Computed values

With r²SCAN+rVV10, we obtain for the band of the symmetric N-H stretch of weakly hydrogen-bonded NH2 bonded to Si (the lower in wavenumber of 2 such; 2 modes per cell) at the reacting site after the step N-H* + MoCl5 → N-MoCl4* + HCl on β-Si3N4(0001) surface terminated with 6.0 NH2 and 6.0 NH per nm² (simulation cell of 1.5 nm²) (remark: not checked against measurements; the product may have lower forms) an infrared intensity (per cell, field normal to the surface) of 55 km/mol.
Calculations on gaseous TaS2⁺ (singlet, cation of: tantalum disulfide) with ωB97X-D3(BJ) yield a harmonic wavenumber (mode 1 of 3 in ascending order) of 202 cm-1, a harmonic wavenumber (mode 2 of 3 in ascending order) of 589 cm-1 and a harmonic wavenumber (mode 3 of 3 in ascending order) of 613 cm-1.
With harmonic transition-state theory on rev-vdW-DF2, we obtain for the reaction RuO(dmbd)* → Ru(dmbd)* + O* on Ru(10-11) (dmbd: 2,3-dimethylbutadiene) (remark: this method missed its lab check on barriers; the barrier may be far too high, as the path may not begin at the reactant's lowest pose) a log10 of the forward rate constant in s⁻¹ (200 °C) of 9.0, a log10 of the forward rate constant in s⁻¹ (300 °C) of 9.9, a log10 of the forward rate constant in s⁻¹ (400 °C) of 10.5 and a log10 of the backward rate constant in s⁻¹ (300 °C, per site at unit coverages) of 7.9.
With ωB97M-V/SMD//B3LYP-D4, we obtain for the second intermediate in the aqueous cleavage of the Si-O bond of Si(OH)3-OSi(OH)F2 (a cluster model of SiO2) by HF with H3O⁺ (3 further explicit waters, etchant at 1 mol/L, its parts already together, associative path; at this point: adduct) a Si-O Wiberg bond order (bond to the leaving group) of 0.52, an intrinsic atomic orbital charge on the central Si of 1.94 e, an intrinsic atomic orbital charge on the leaving O of -1.04 e and a Si-F Wiberg bond order (new bond) of 0.50.
Calculations on aqueous [Fe(C3H4N2)(H2O)5]²⁺ (octahedral, quintet, ligand bound by 1 ring N, protonated at ring N; ligand, in any protonation state: pyrazole) with ωB97M-V/SMD//B3LYP-D4 with no outer waters yield a Wiberg bond order from Fe to the ligand's ring N of 0.22, a lowest Wiberg bond order from Fe to water of 0.12 and a highest Wiberg bond order from Fe to water of 0.16.
Calculations on Ta(NH)I4* decomposition to TaI4* and NH* over the N-terminated (10-11) facet of epsilon-TaN with harmonic transition-state theory on RPBE//rev-vdW-DF2 yield a log10 of the forward rate constant in s⁻¹ (200 °C) of 1.2, a log10 of the forward rate constant in s⁻¹ (300 °C) of 3.2, a log10 of the forward rate constant in s⁻¹ (400 °C) of 4.6 and a log10 of the backward rate constant in s⁻¹ (300 °C, per site at unit coverages) of 0.7.
Calculations on an isolated pair of neutral O and I atoms (lowest electronic state found, relative to the separate atoms) with scalar-relativistic r²SCAN (remark: not checked against measurements) yield an interaction energy (1.1 Å apart) of 41.06 eV, an interaction energy (1.2 Å apart) of 22.68 eV, an interaction energy (1.3 Å apart) of 11.49 eV, an interaction energy (1.4 Å apart) of 4.831 eV, an interaction energy (1.5 Å apart) of 0.977 eV and an interaction energy (1.6 Å apart) of -1.154 eV.
Calculations on the aqueous cleavage of the Si-Si bond of Si(SiH3)2(OH)-SiH3 (a cluster model of silicon) by water (3 further explicit waters, in pure water, an alternative to the lowest path found, direct path with no adduct) with ωB97M-V/C-PCM//B3LYP-D4 (remark: this method missed its lab check) yield a Gibbs energy barrier at 25 °C (largest rise from the reactants or any minimum reached first) of 118.9 kJ/mol.
Calculations on the ionization equilibrium [Zn(C3H3O4)(H2O)5]⁺ ⇌ H⁺ + [Zn(C3H2O4)(H2O)4] + H2O in aqueous media (ligand, in any protonation state: malonate) with r²SCAN-D4/SMD//B3LYP-D4 with no outer waters and a literature proton hydration energy (remark: the same calculation in ωB97M-V/SMD missed its lab check; the method's mean absolute error on like measurements is 4.0 log units) yield a pKa at 25 °C of 1.3.
With PBE0-D3(BJ)//ωB97X-D3(BJ), we obtain for the reactant complex for gas-phase abstraction from ZrCl4 by SiH3 to give ZrCl3 and SiH3Cl (spin multiplicity 2) (remark: not checked against measurements) an enthalpy at 298 K relative to the separated reactants of -28.2 kJ/mol.
Calculations on antimony incorporated on the carbon sublattice in boron carbide (B4C) (Cm) (Wyckoff site 2a, coordination number 6 with B ligands, mean distance 1.74 Å, each chemical potential equal to the energy per atom of the pure element) with r²SCAN with HSE06 band edges (remark: not converged with the cell's size; not checked against measurements) yield a formation energy with Fermi level in mid gap of 6.43 eV and a most stable charge with Fermi level in mid gap of 1 e.
With transition-state theory on rev-vdW-DF2//r²SCAN+rVV10, we obtain for the reaction O-H* + HfCp(NMe2)3 → O-Hf(C5H5)(NMe2)2* + HNMe2 (HfCp(NMe2)3 = (cyclopentadienyl)tris(dimethylamido)hafnium) at a full inhibitor layer of acetic acid (bound by AcOH + OH* → C2H3O2* + H2O; 3.4 per nm²) on non-crystalline SiO2 with 4.1 surface OH groups per square nanometer (surface cell area 1.45 nm², p = 10 Pa) (remark: not checked against measurements; an unconfirmed saddle; one patch of a glass that a learned potential made; the slab has a lower form; with estimated vibrations) a log10 of the net rate per site in s⁻¹, ignoring competing reactions (150 °C) of -8.3, a log10 of the net rate per site in s⁻¹, ignoring competing reactions (250 °C) of -7.7 and a log10 of the net rate per site in s⁻¹, ignoring competing reactions (350 °C) of -7.3.
With r²SCAN (VASP), we obtain for B on C's site at the intrinsic stacking fault on (111) in SiC (F-43m) (charge -1) (remark: not checked against measurements; uncertain by about 0.01 eV from the potential step across the fault) a segregation energy (on the site nearest the fault plane, negative if bound, from the side of the polar fault on which the guest's energy is lower) of 0.064 eV and a segregation energy (on the lowest site near the fault, negative if bound, from the side of the polar fault on which the guest's energy is lower) of -0.038 eV.
Calculations on the transition state for the gas-phase silylation reaction Si(OCH3)4 + SiH4 → CH3OSi(OCH3)(SiH3)OCH3 + CH3OH (on the singlet potential energy surface) with ωB97X-D3(BJ) yield a magnitude of the imaginary frequency of 491 cm-1 and a total Hirshfeld charge on the first reactant's atoms of 0.15 e.
With HSE06-D3(BJ)//r²SCAN+rVV10, we obtain for the reaction Hf(hfac)2* + F* + Hhfac(g) → Hf(hfac)3* + HF(g) at the added Hf atom (originally bonded to 6 F) on HfF4(100) with a single HfF4 unit added (cell area 1.52 nm²) (remark: not checked against measurements; a state may be metastable; crowded by its periodic images) a reaction energy of the ligand's uptake of 0.62 eV.
With HSE06 on r²SCAN+rVV10 geometries, we obtain for monolayer Bi2Se3 on a polar monolayer of α-In2Se3 (1×1 on 1×1 cells, the polar layer strained to fit, the polar layer's dipole towards Bi2Se3, which lies on its fourfold side) (remark: not checked against measurements) a conduction band offset (Bi2Se3's edge minus the polar layer's) of -0.903 eV and a conduction band edge of Bi2Se3 relative to the vacuum below the polar layer of -6.303 eV.
With r2SCAN meta-GGA, we obtain for tantalum molybdenum boride (TaMo2B2) (P4/mbm) (r2SCAN-optimized geometry) a product ρλ of resistivity and mean free path (constant mean free path, along a) of 10.0 ×10⁻¹⁶ Ω m², a product ρλ of resistivity and mean free path (constant mean free path, along c) of 10.7 ×10⁻¹⁶ Ω m² and a product ρλ of resistivity and mean free path (constant mean free path, from the conductivity's mean over directions) of 10.2 ×10⁻¹⁶ Ω m².
With r2SCAN meta-GGA, we obtain for W monovacancy in a-W39Si23N38 (averaged over sites) (remark: not checked against measurements; a learned potential made the glass; sites were chosen for an easy hop of the host's atom) a barrier for a neighbouring W atom to hop in of 1.47 eV.
With PBE0-D3(BJ) on r²SCAN+rVV10 geometries, we obtain for one Ar atom in organosilicate glass (SiCOH) with CH2 as a quarter of its bridges (modelled as Si32C16O48H32) (at one cell's bottleneck, in a ring of 8 Si, 2 C and 6 O atoms, centred 1.72 Å from the nearest atom of the undisturbed glass, closest contact Ar to H 2.66 Å) (remark: not checked against measurements; the glass is a bond-switching model) a barrier to permeation (highest point of the easiest path through the glass, relative to the free gas) of 0.69 eV and a barrier to diffusion (highest point of the easiest path through the glass, relative to the lowest site) of 0.90 eV.
With LC-ωPBE-D3(BJ)/SMD//B3LYP-D4, we obtain for the aqueous cleavage of the Ge-O bond of Ge(OH)3-OSiH3 (a cluster model of SiGe's oxide) by HF2⁻ with NH4⁺ (3 additional explicit water molecules, 1 M preassociated etchant, associative pathway) (remark: this method missed its lab check; the vibrations don't confirm a saddle) a Gibbs energy of the third transition state relative to the separated reactants (Ge-O breaks, 25 °C) of 33.7 kJ/mol.
With rev-vdW-DF2, we obtain for an adlayer of atomic P on Al/Co-terminated CoAl(110) (0.91 nm² cell) a work function (13.2 per nm²) of 5.24 eV, a mean Bader charge per adsorbate (13.2 per nm²) of -0.30 e, a work function (15.4 per nm²) of 5.05 eV, a mean Bader charge per adsorbate (15.4 per nm²) of -0.23 e, a work function (17.6 per nm²) of 5.14 eV and a mean Bader charge per adsorbate (17.6 per nm²) of -0.20 e.
With HSE06 hybrid DFT, we obtain for Ag on Ga's site in InGaZnO4 (P2/m) (Ga and Zn ordered in rows, charge +1, spin 1/2, about Cs symmetry, nucleus: Ga with 5 O at 1.89 to 2.14 Å, 2.14 Å from the atom with the most spin) (remark: the isotropic part lacks core polarization) an isotropic ⁶⁹Ga hyperfine coupling a of -45.8 MHz and an axial ⁶⁹Ga hyperfine coupling b (A∥ = a + 2b) of -0.39 MHz.
With r2SCAN meta-GGA, we obtain for Hf0.5Zr0.5O2, polar orthorhombic phase (Pca21) ((011) film, biaxial strain ε = +2%, one quasi-random cation arrangement in a Hf16Zr16O64 cell) (remark: not checked against measurements) a lattice constant a of 5.372 Å, a lattice constant b of 5.058 Å and a lattice constant c of 5.099 Å.
With r2SCAN meta-GGA, we obtain for aluminum-vacancy-assisted migration of aluminum-site tin in aluminum (Al) (Fm-3m) (path: the lowest for long-range travel) (remark: the same calculation in PBEsol missed its lab check) a migration volume (positive if pressure raises the barrier) of 4.3 Å³, a slope of the migration barrier with tensile biaxial strain in the (111) plane (minimum over orientations) of -42 meV/%, a slope of the migration barrier with tensile biaxial strain in the (111) plane (maximum over orientations) of -16 meV/%, a slope of the migration barrier with tensile strain under uniaxial stress along [100] (minimum over orientations) of -54 meV/% and a slope of the migration barrier with tensile strain under uniaxial stress along [100] (maximum over orientations) of 23 meV/%.